Computed values

- HfZrO4 [Pc], F on O's site next to Mg on Hf's site, polar orthorhombic phase, Hf and Zr in alternate (001) planes, charge 0, spin 1/2, on the O site with 1 Hf and 2 Zr at a mean 2.11 Å, about C1 symmetry, nucleus: Zr with 7 O at 2.01 to 2.27 Å, 2.27 Å from the atom with the most spin: hybrid DFT (HSE06) (remark: this charge is never the stable one) quadrupolar coupling constant of ⁹¹Zr -34.9 MHz, quadrupole asymmetry parameter 0.54, integrated spin magnetization in the atom's Voronoi volume -0.010 electrons, net s-electron spin within the atom's projector augmented-wave sphere -0.002 electrons, atomic d spin population ρ$_{d}$ (PAW sphere) -0.008 electrons
- baddeleyite (zirconia), complex formed by a substitutional C impurity at the O site and a substitutional C impurity at the O site, charge -1, spin 1/2, on the O site with 4 Zr at a mean 2.21 Å and the O site with 3 Zr at a mean 2.09 Å, about C1 symmetry, nucleus: Zr with 6 O at 2.08 to 2.29 Å and 1 C at 2.38 Å, 3.72 Å from the atom with the most spin: PBEsol on HSE06 geometries (remark: not checked against measurements; this charge is never the stable one) quadrupolar coupling constant of ⁹¹Zr -32.3 MHz